DFT results

HSE06 gives alpha-Si3N4 [P31c] (+3.6% shear strain between [0001] and [11-20]) an avg. NN distance r$_{NN}$ of 1.724 Å, a minimum distance from Si to its nearest neighbors of 1.708 Å and a largest Si–ligand distance in the first coordination shell of 1.755 Å.
rev-vdW-DF2 gives trigonal Pb$_2$SeSn$_2$Te$_3$ [#156] (lattice parameters set to Sn$_2$Hg$_2$SeTe$_3$ values) an avg. NN distance r$_{NN}$ of 2.952 Å and an average distance from the Pb site to its 3 nearest neighbors of 2.935 Å.
r2SCAN gives tetragonal Cd$_4$SeSnTe$_4$ [#139] (lattice parameters set to SnGe$_4$SeTe$_4$ values) an avg. NN distance r$_{NN}$ of 2.960 Å and an average distance from the Cd site to its 6 nearest neighbors of 2.993 Å.
r2SCAN gives trigonal GeSn$_{11}$ [#157] (sheared by +3% between the [0001] and [1-100] axes) an avg. NN distance r$_{NN}$ of 2.760 Å, a minimum distance from Ge to its nearest neighbors of 2.666 Å and a largest Ge–ligand distance in the first coordination shell of 2.681 Å.